Computed values

1. TiTeSe2 (space group Pm): r2SCAN+D3(BJ) ρ_calc 5.966 g cm⁻³, average nearest-neighbor distance 2.564 Å, a-axis length 5.483 Å, cell length b 3.579 Å, cell parameter along the c axis 9.566 Å, lattice angle β of the conventional cell 98.67 degrees
2. PtNiTa (space group Pmmn): DFT-PBEsol ρ_calc 16.88 g cm⁻³, average nearest-neighbor distance 2.640 Å, a-axis length 3.675 Å, cell length b 8.214 Å, cell parameter along the c axis 5.669 Å, average distance from Ta to its 12 nearest neighbors 2.726 Å
3. ZrOS (space group P6_3mc): r2SCAN+D3(BJ) ρ_calc 4.841 g cm⁻³, average nearest-neighbor distance 2.281 Å, average distance from S to its 16 nearest neighbors 3.119 Å [measured: ZrOS (cubic, P213): density = 4.87 g/cm³]
4. L10 NiCo: DFT-PBEsol ρ_calc 9.426 g cm⁻³, average nearest-neighbor distance 2.423 Å, average distance from Ni to its 12 nearest neighbors 2.447 Å, average distance from Co to its 12 nearest neighbors 2.447 Å
5. TiZrHfS3Se3 (space group Cm): HSE06+D3 ρ_calc 5.179 g cm⁻³, average nearest-neighbor distance 2.517 Å, a-axis length 18.80 Å, cell length b 3.624 Å, cell parameter along the c axis 6.122 Å, lattice angle β of the conventional cell 90.13 degrees
6. Hg3BeTe3S (space group Pm): DFT (r2SCAN) ρ_calc 7.173 g cm⁻³, average nearest-neighbor distance 2.527 Å, a-axis length 7.450 Å, cell length b 4.416 Å, cell parameter along the c axis 7.620 Å, lattice angle β of the conventional cell 108.7 degrees
7. La3SeO3 (space group R-3): hybrid DFT (HSE06) ρ_calc 5.940 g cm⁻³, average nearest-neighbor distance 2.506 Å, a-axis length 7.029 Å, cell parameter along the c axis 21.32 Å, average distance from Se to its 6 nearest neighbors 3.113 Å
8. Al4NiCu3Rh4 (space group Amm2): DFT (r2SCAN) ρ_calc 6.851 g cm⁻³, average nearest-neighbor distance 2.469 Å, a-axis length 5.568 Å, cell length b 8.521 Å, cell parameter along the c axis 7.855 Å, average distance from Cu to its 10 nearest neighbors 2.747 Å
9. PbGe3Si4C4Sn4 (space group C2): DFT (r2SCAN) ρ_calc 5.893 g cm⁻³, average nearest-neighbor distance 2.149 Å, a-axis length 7.523 Å, cell length b 10.49 Å, cell parameter along the c axis 7.581 Å, lattice angle β of the conventional cell 92.30 degrees
10. SnAuAg2 (space group Cmcm): DFT (r2SCAN) ρ_calc 11.31 g cm⁻³, average nearest-neighbor distance 2.839 Å, a-axis length 3.126 Å, cell length b 10.89 Å, cell parameter along the c axis 9.174 Å, average distance from Au to its 8 nearest neighbors 2.886 Å
11. Sn5In3Pd6 (space group Cm): DFT (r2SCAN) ρ_calc 8.878 g cm⁻³, average nearest-neighbor distance 2.718 Å, a-axis length 19.27 Å, cell length b 4.225 Å, cell parameter along the c axis 7.301 Å, lattice angle β of the conventional cell 97.25 degrees
12. Zn4MnMgSe6 (space group P-6): DFT (r2SCAN) ρ_calc 4.860 g cm⁻³, average nearest-neighbor distance 2.445 Å, a-axis length 7.401 Å, cell parameter along the c axis 5.867 Å, average distance from Mn to its 5 nearest neighbors 2.668 Å, average distance from Zn to its 5 nearest neighbors 2.643 Å